At the DFT-r2SCAN level, magnesium germanium nitride (I-42d) shows an average electron effective mass of 0.25 m_0.

At the DFT-r2SCAN level, La$_{3}$YPd$_{4}$O$_{10}$ (Pm) shows an average electron effective mass of 1.32 m_0.

According to OFR2, ZnInAlS4 (I-4) has an average electron effective mass of 0.25 m_0.

At the r2SCAN+SOC level, InScAl$_{6}$N$_{8}$ (P3m1) shows an average electron effective mass of 0.53 m_0.

According to DFT-PBEsol, KCuAgBiCl$_{6}$ (R3) has an average electron effective mass of 0.84 m_0.

According to DFT-r2SCAN, Ba$_{5}$Sb$_{4}$O$_{15}$ (P-3m1) (remark: doubtful: the gap is so narrow that the bands may be inverted) has an average electron effective mass of 0.23 m_0.

At the DFT-r2SCAN level, magnesium phosphide (P-3m1) shows an average electron effective mass of 0.34 m_0.

At the DFT-PBEsol level, KAlSe2 (C2) shows an average electron effective mass of 0.30 m_0.

According to DFT-r2SCAN, CaPbS$_{2}$ (C2/m) (remark: doubtful) has an average electron effective mass of 0.56 m_0.

At the HISS level, LiCaYF$_{6}$ (P3) shows an average electron effective mass of 0.69 m_0.

According to DFT-r2SCAN, Fr$_{2}$PIBr$_{4}$ (I4mm) has an average electron effective mass of 0.87 m_0.

According to DFT-PBEsol, Rb$_{2}$SrOsO$_{6}$ (Fm-3m) has an average electron effective mass of 0.78 m_0.

At the r2SCAN+rVV10 level, Sc$_{3}$AlGeO$_{8}$ (Cm) (remark: doubtful) shows an average electron effective mass of 0.86 m_0.

At the SCAN+rVV10 level, ScIn$_{3}$O$_{4}$Cl$_{2}$Br$_{2}$ (Fmm2) shows an average electron effective mass of 0.36 m_0.

At the DFT-PBEsol level, MgLa2HfO6 (R3) shows an average electron effective mass of 2.48 m_0.

At the SOGGA11 level, CaSiSeO$_{6}$ (P312) shows an average electron effective mass of 0.96 m_0.

At the mBJ level, InAl$_{3}$P$_{2}$Sb$_{2}$ (Cmm2) shows an average electron effective mass of 0.24 m_0.

According to HLE17, Zn$_{4}$Bi$_{2}$IBr (I-4) has an average electron effective mass of 0.06 m_0.

According to DFT-HSE06, Na$_{2}$ZnGeTe$_{4}$ (I-4) has an average electron effective mass of 1.05 m_0.

According to DFT-r2SCAN, MgP$_{2}$ (I4$_{1}$22) has an average electron effective mass of 0.22 m_0.

At the DFT-r2SCAN level, ScGaAl$_{2}$N$_{4}$ (Pm) shows an average electron effective mass of 0.29 m_0.

At the DFT-HSE06 level, Ag$_{2}$PdF$_{3}$Br (Amm2) shows an average electron effective mass of 0.80 m_0.

According to DFT-PBEsol, Ca$_{2}$SrTi$_{2}$O$_{7}$ (I4/mmm) has an average electron effective mass of 0.57 m_0.

According to DFT-PBEsol, Li$_{4}$AuCl$_{3}$ (Pm-3m) has an average electron effective mass of 0.43 m_0.

At the AM05 level, TlHBr (Immm) (remark: doubtful) shows an average electron effective mass of 0.57 m_0.

According to DFT-r2SCAN, Tl$_{2}$CdZnF$_{6}$ (P4/mmm) has an average electron effective mass of 0.52 m_0.

At the DFT-PBEsol level, ordered Sc$_{0.5}$In$_{0.5}$N (P2/m) shows an average electron effective mass of 0.43 m_0.

At the rev-vdW-DF2 level, SrSn$_{5}$Te$_{6}$ (C2/m) shows an average electron effective mass of 0.13 m_0.

At the DFT (LDA) level, Sb$_{2}$SnSe$_{5}$ (P1) shows an average electron effective mass of 0.68 m_0.

At the DFT-r2SCAN level, RbAu2PSe4 (I222) shows an average electron effective mass of 0.74 m_0.

At the rVV10 level, BiSb$_{3}$S$_{2}$Te$_{4}$ (R3m) shows an average electron effective mass of 0.20 m_0.

According to HISS, Rb$_{2}$NbSeBr$_{3}$F$_{2}$ (Fmm2) has an average electron effective mass of 1.78 m_0.